Computed values

r2SCAN run on CsNpTaO₆ (space group Imma) finished: magnetic moment per atom = 0.0 μB/atom